Calculated properties

Zr interstitial in a-W36Si14N50, inserted into the largest voids, then relaxed, average over sites by PBEsol on r²SCAN geometries (remark: the same calculation in r2SCAN missed its lab check; a learned potential made the glass; some hops don't start from their lowest state; other atoms move most in some hops; single hops understate the barrier to diffusion) -> min Em (single hop) 1.30 eV, solution energy at the transition state of the lowest-barrier hop (bulk Zr reference) -1.21 eV
In-Ga-Zn oxide (amorphous, 1:1:4 metal atomic ratio), O atom (bonded to 1 Ga and 2 Zn; to 1 Ga and 3 Zn without the defect; 1.60 Å from the defect) at an O vacancy (charge +2; the missing O was bonded to 2 In and 2 Zn; nearest metals Zn at 2.2 Å, Zn at 2.2 Å, Ga at 2.7 Å, In at 2.8 Å and In at 2.9 Å) by DFT (r2SCAN) (remark: not checked against measurements; a learned potential made the glass; without the cell's charged background, about 0.2 eV higher per unit of positive charge; with the core hole its sign may differ) -> initial-state O 1s core-level shift (CLS) from the mean O binding energy in the defect-free film 0.45 eV, change in the atom's initial-state O 1s binding energy on introducing the defect 0.52 eV
a-SiO2 (4.1 OH/nm²), gain peak (mostly the bend of OH bonded to Si; the higher in wavenumber of 2 such) in the infrared difference spectrum (after less before, reacting groups only, field normal to the surface, 20 cm-1 line width) of the step O-H* + SiMe3(NC4H8) → O-SiMe2(NC4H8)* + CH4, cell area 1.5 nm² by r²SCAN+rVV10 (remark: such values missed their lab check in r2SCAN+rVV10; one small patch, and a learned potential made the glass; the product may have lower forms) -> harmonic frequency 1261 cm-1
zinc oxide, indium on the zinc site paired with silver on the zinc site (InZn–AgZn), charge +1, spin 1/2, about C1 symmetry, nucleus: In with 4 O at 2.01 to 2.06 Å, part of the defect, 3.55 Å from the atom with the most spin by hybrid DFT (HSE06) (remark: rough, as it's sensitive to the k-mesh; the isotropic part lacks core polarization) -> indium-115 isotropic HFC constant -4.12 MHz, axial component of the ¹¹⁵In hyperfine tensor, (A∥ − a_iso)/2 -0.25 MHz
monoclinic HfO2 (P21/c), Lu on Hf's site next to Sc on Hf's site, charge -1, spin 1/2, about C1 symmetry, nucleus: Sc with 7 O at 2.06 to 2.25 Å, part of the defect, 2.1 Å from the atom with the most spin by r²SCAN on HSE06 geometries (remark: transition-metal guests' couplings missed their lab check; this charge is never the stable one) -> a_iso(⁴⁵Sc) -17.2 MHz, (A∥ − a_iso)/2 for the ⁴⁵Sc nucleus 0.44 MHz
NbB2 (P6/mmm), H trapped at a vacancy of B, H next to 1 B by RPBE on rescaled r²SCAN geometries (remark: not checked against measurements; the real crystal is probably full of vacancies, unlike this ideal one) -> interstitial H–vacancy binding energy without zero-point correction (positive = attractive) 1.50 eV, Eb(H–vacancy) for interstitial H (positive = bound, incl. r²SCAN ZPE) 1.52 eV
amorphous indium-gallium oxide (2:1 In:Ga), O atom (neighbours Ga at 1.88 Å (which has 4 O), In at 2.13 Å (5 O), In at 2.23 Å (5 O), In at 2.53 Å (6 O); 1.82 Å from the defect) at an O vacancy (charge +2; the missing O was bonded to 1 In and 2 Ga; nearest metals Ga at 2.1 Å, Ga at 2.2 Å, In at 2.3 Å, Ga at 3.2 Å and In at 3.5 Å) by r²SCAN with a full core hole (remark: such values missed their lab check; a learned potential made the glass) -> chemical shift of the O K absorption edge onset vs. the same atom with the defect absent 0.50 eV, shift of the intensity-weighted mean energy of the O K-edge absorption vs. the same atom with the defect absent -0.43 eV
bare monoclinic ZrO2(-111), C atom (bonded to H and 2 C; one of 4 alike) of intact adsorbed benzotriazole, coverage 0.75 per nm² by r²SCAN on r²SCAN+rVV10 geometries -> ground-state Bader charge of C -0.04 e, Q_Bader of C (final state, incl. core-hole charge) -1.21 e, adsorbate's uptake of Bader electrons in response to core ionisation (overstates the charge transfer) 0.14, range (max − min) of C 1s shifts over like atoms in the initial-state approximation 0.27 eV
4H-SiC (P63mc), Mg on Si's site next to N on C's site, 4H polytype, charge +1, spin 1, on the hexagonal site of C and the quasi-cubic site of Si, about Cs symmetry, nucleus: N with 3 Si at 1.83 Å and 1 Mg at 2.04 Å, part of the defect, 3.48 Å from the atom with the most spin by hybrid DFT (HSE06) -> a_iso(¹⁴N) -0.56 MHz, nitrogen-14 anisotropic hyperfine parameter (A∥ − a)/2 -0.14 MHz, ¹⁴N quadrupole coupling constant e²qQ/h -2.19 MHz, ηQ 0.07, integrated spin magnetization in the atom's Voronoi volume 0.005 electrons, p contribution to the site's PAW-sphere spin magnetisation 0.004 electrons
GaAlAs2:Be (P-4m2, [Be] = 3.4×10²⁰ cm⁻³, 3.12% of Ga sites), chemically ordered alloy, ordered neutral dopants, lattice constants fixed at pristine r2SCAN values, dopant site symmetry -42m by DFT (r2SCAN) (remark: not checked against measurements) -> ⟨dNN⟩ around Be 2.305 Å, displacement Δr of Be relative to the host lattice site 0.00 Å, avg. NN bond length of the replaced host atom (undoped) 2.460 Å
pristine Ir(111), band of the C-H stretch of CH3 bonded to N (the lower in wavenumber of 2 such; 2 modes per cell) at the reacting site after the step SiMe3* → SiMe2* + Me* (earlier: SiMe3(NMe2) dissociates at its bond to NMe2), cell area 1.0 nm² by r²SCAN+rVV10 (remark: not checked against measurements; the product may have lower forms) -> IR intensity per cell with the field normal to the surface 1.8 km/mol
Ge diffusion along the Σ7 (21-30)[0001] symmetric tilt grain boundary in hcp Ru by DFT (PBEsol) (remark: the same calculation in r2SCAN missed its lab check; may depend on the cell's width) -> minimum activation energy over directions, referenced to bulk diffusion -2.25 eV, Qgb − Qv + E_seg (minimum over directions, E_seg < 0 for segregation) -3.53 eV
SiO2 on polar GaN surfaces, N atom (bonded to 1 Si at 1.68 Å and 3 Ga at 2.05 to 2.07 Å; bonded to the added Si; 1.4 Å into the GaN from the interface at the Ga face (0001) of GaN) at a Ga dangling bond (backed by three N) with Si in place of the Ga (charge +2; 1.3 Å into the GaN from the interface at the Ga face (0001) of GaN) in a stack by r²SCAN ΔSCF on HSE06 geometries (remark: atoms' shifts narrowly missed their lab check; one small model of the interface) -> EB(N 1s, with defect) − EB(N 1s, same atom without defect) 1.85 eV
corundum (alumina), arsenic on the aluminum site (AsAl), M_tot = 0 μ_B at q = +2, M_tot = 1 μ_B at q = +1 by HISS (remark: one charge is never the lowest (negative U); this method missed its lab check) -> (+1/+2) defect level above the top of the valence band 4.85 eV, (+1/+2) defect level below the bottom of the conduction band 4.60 eV
rhombohedral bismuth selenide, boron interstitial defect (B_i), each chemical potential set to the energy per atom of the pure element by hybrid DFT (HSE06) (remark: a lower state may be missing; not checked against measurements) -> defect formation energy with EF halfway between the VBM and CBM 0.67 eV, equilibrium charge state for a mid-gap Fermi level 3 e, E_f(q = +3, EF = E_VBM) -0.58 eV, E_f(q = +1, EF = E_VBM) 1.02 eV
In-Ga-Zn oxide (amorphous, 4:1:1 metal atomic ratio), O atom (bonded to 2 In and 1 Ga; to 3 In and 1 Ga without the defect; 3.32 Å from the defect) at interstitial H (charge -1; as a hydroxyl; nearest metals Ga at 2.5 Å, Ga at 2.5 Å, In at 2.6 Å, In at 2.7 Å and In at 2.8 Å) by DFT (r2SCAN) (remark: not checked against measurements; a learned potential made the glass; the structure isn't a minimum in HSE06; metals trap two of the electrons, and in HSE06 such forms are almost never as stable as charge +1; without the cell's charged background, about 0.2 eV higher per unit of positive charge; with the core hole its sign may differ) -> initial-state O 1s core-level shift (CLS) from the mean O binding energy in the defect-free film -0.44 eV, change in the atom's initial-state O 1s binding energy on introducing the defect -1.29 eV
TiSi2 (Fddd), free-standing 1.24 nm thick (111) film, with a the shortest axis and c the longest, 20 atomic layers, both faces Si-terminated and cut 0.28 Å above the next Si layer, with 4.4 F atoms/nm² adsorbed in an ordered layer on the top face by PBEsol on rescaled r²SCAN geometries (remark: this method missed its lab check on elements' work functions) -> work function Φ averaged over both faces 5.11 eV
wurtzite GaN (P63mc), Re on Ga's site, charge +3, spin 1/2, about Cs symmetry, nucleus: Re with 4 N at 1.86 to 1.88 Å, part of the defect and with the most spin by DD-PBE0 on HSE06 geometries -> integrated spin magnetization in the atom's Voronoi volume 0.635 electrons
a bilayer of α-In2Se3-type In2S3 (fourfold side down) on α-In2Se3-type In2S3 (fourfold side up) in AcBbA BcCaB stacking, under a vertical pressure of 1 GPa, sites lettered from the bottom, anions in capitals by optB86b-vdW (remark: not checked against measurements; a layer's own planes slip at some shifts, so it may keep its form only by symmetry) -> d_int (distance between the layers' facing atomic planes) 2.789 Å, electrostatic potential of the top vacuum region relative to the bottom one 13.0 mV, interlayer shear mode frequency in the rigid-layer approximation 18.5 cm-1, rigid-layer LBM frequency 32.0 cm-1, ΔV (electrostatic potential averaged over atomic sites, top layer − bottom layer) 13.0 mV
amorphous gallium-zinc oxide (2:1 Ga:Zn), O atom (bonded to 2 Ga and 1 Zn; 2.10 Å from the defect) at an O vacancy holding two H (charge +2; as one H on metal and a hydroxyl; the missing O was bonded to 2 Ga and 1 Zn; nearest metals Ga at 1.7 Å, Zn at 2.0 Å, Ga at 2.5 Å, Zn at 2.9 Å and Ga at 3.1 Å) by LAK on r²SCAN geometries (remark: such values missed their lab check; a learned potential made the glass; includes a lasting rearrangement of the glass) -> ¹⁷O C_Q 3.58 MHz
Si(100)-(2×1):H with one H per dimer Si atom, one impact of a neutral 50 eV Ar atom, 55° off-normal incidence, trajectory 1.74 Å from H sitting 1.4 Å above the top and 0.54 Å from H sitting 1.4 Å above the top, 0 K substrate, depths referenced to the uppermost host atom, positive downward, negative above it by r²SCAN molecular dynamics (remark: one trajectory, not a mean) -> potential energy change at 175.2 fs 18.10 eV, potential energy change at 215.3 fs 16.25 eV, potential energy change at 296.2 fs 13.50 eV
gas-phase protolysis Ni(acac)2 + HI → Ni(acac)I + Hacac, Hacac: acetylacetone (enol), acac: acetylacetonate by ωB97X-D3(BJ) -> interatomic distance R(Ni-I) of the newly created bond in the first product 2.43 Å, Ni–I Mayer bond order in the first product (new bond) 1.11, first product's Hirshfeld charge on nickel 0.36 e, new H–O bond length in the second product 1.01 Å, MBO of the newly formed H–O bond in product 2 0.86
cerium-doped ZrO2 in the polar Pca2_1 phase, Ce on 6.25% of cation sites, Zr30Ce2O64 SQS supercell, one configuration, matched to the polar phase's (111) plane at +1% biaxial strain, own lowest-energy orientation by r²SCAN+rVV10 -> average Bader charge per Ce atom 2.41 e, average Bader charge per Zr atom 2.69 e, average Bader charge per O atom -1.34 e
Si-site N complexed with H in the vicinity of the Si(001)–Si2N2O interface, 3.9 Å from interface 1 on the Si side by DFT (r2SCAN) (remark: one site in one model; includes a wider rearrangement of the stack; not checked against measurements) -> binding energy relative to interstitial H at a depth of 8.4 Å in the Si (positive if bound) with the Fermi level at the Si conduction band minimum 2.71 eV
gaseous Zn(dmp)2, name: bis(3-dimethylaminopropyl)zinc by B2GP-PLYP-D3(BJ)//ωB97X-D3(BJ) (remark: not checked against measurements) -> vertical IE 7.35 eV, first adiabatic ionization energy 6.44 eV
cubic AlGa7As8 (F-43m), carbon interstitial defect (C_i), chemically ordered alloy by DFT (r2SCAN) -> net atomic charge of C from Bader analysis, defect charge state +1 -1.45 e, net atomic charge of C from Bader analysis, defect charge state 0 -1.49 e, net atomic charge of C from Bader analysis, defect charge state -1 -1.49 e
amorphous indium-gallium oxide (1:2 In:Ga), O atom (bonded to 1 In and 2 Ga; to 2 In and 2 Ga without the defect; 2.91 Å from the defect) at an O vacancy holding one H (charge -1; as H on metal; the missing O was bonded to 2 In and 1 Ga; nearest metals Ga at 1.6 Å, In at 2.4 Å, In at 2.5 Å, Ga at 3.2 Å and Ga at 3.4 Å) by HSE06 on r²SCAN geometries (remark: such values missed their lab check; a learned potential made the glass; metals trap two of the electrons, and in HSE06 such forms are almost never as stable as charge +1; includes a lasting rearrangement of the glass) -> ¹⁷O C_Q 6.56 MHz
In-Ga-Zn oxide (amorphous, 3:2:1 metal atomic ratio), Ga atom (neighbours O at 1.87, 1.93, 1.94 and 1.95 Å; H at 1.78 Å; nearest metal Ga at 3.02 Å; 1.78 Å from the defect) at an O vacancy holding two H (charge 0; as two H on metals; the missing O was bonded to 2 In, 1 Ga and 1 Zn; nearest metals Zn at 1.7 Å, Ga at 2.0 Å, In at 2.8 Å, In at 2.8 Å and In at 3.2 Å) by DFT (r2SCAN) (remark: not checked against measurements; a learned potential made the glass; includes a lasting rearrangement of the glass; with the core hole its sign may differ) -> initial-state Ga 1s core-level shift (CLS) from the mean Ga binding energy in the defect-free film 0.03 eV, change in the atom's initial-state Ga 1s binding energy on introducing the defect 0.04 eV
clean NiSi(010) (Pnma setting, b the shortest axis), C atom (in C4H9S; bonded to 2 H, C and S) of reacted BuSH (split into C4H9S (on Si) and H (on Si)), adsorption density 0.89 nm⁻² by r²SCAN on r²SCAN+rVV10 geometries (remark: the thin slab distorts; the surface is metastable, as it has a lower form; other products may be lower) -> ground-state Bader charge of C -0.12 e, Q_Bader of C (final state, incl. core-hole charge) -1.07 e, adsorbate's uptake of Bader electrons in response to core ionisation (overstates the charge transfer) 0.57
clean β-Si3N4(0001) slab, N atom (in C6H18N3Si; bonded to 2 C and Si, and to Si of the surface; N-C 1.49 Å, N-Si 2.09 Å, N-surface Si 1.80 Å) of reacted SiH(NMe2)3 (split into C6H18N3Si (on N and Si) and H (on N)), adsorption density 0.67 nm⁻² by r²SCAN ΔSCF on r²SCAN+rVV10 geometries (remark: not checked against measurements; the surface is metastable, as it has a lower form; other products may be lower) -> N 1s core-electron binding energy shift (ΔCEBE) from N attached to 2 C and one Si in gaseous (Me2N)3SiH 1.20 eV, initial-state component of the N 1s chemical shift with respect to N with one Si and 2 C neighbours in tris(dimethylamino)silane vapour 2.67 eV, ΔBE_FS(N 1s) vs. N bonded to 2 C and Si in gas-phase HSi(NMe2)3 -1.47 eV
H ingress at the Sc-terminated (010) face of ScSi, axes c < a < b, the most weakly bound atom of an adsorbed layer of 10.3 H atoms/nm² (6 per cell), with the others left on the surface, from its most stable site on the surface to that up to 2.15 Å deep, no tunneling by BEEF-vdW + harmonic transition-state theory on rescaled rev-vdW-DF2 geometries and vibrations (remark: not checked against measurements) -> log10 k (k in s⁻¹) at 200 °C 2.0, log10 k (k in s⁻¹) at 300 °C 4.0, log10 k (k in s⁻¹) at 400 °C 5.4
In-Ga-Zn oxide (amorphous, 5:1:6 metal atomic ratio), In atom (bonded to 5 O; 2.18 Å from the defect) at an O vacancy (charge +2; the missing O was bonded to 2 In and 2 Zn; nearest metals In at 2.2 Å, Zn at 2.5 Å, Zn at 2.5 Å, Zn at 2.9 Å and Zn at 3.2 Å) by LAK on r²SCAN geometries (remark: such values missed their lab check, which had only other elements; a learned potential made the glass; includes a lasting rearrangement of the glass) -> C_Q (e²qQ/h) of ¹¹⁵In 225 MHz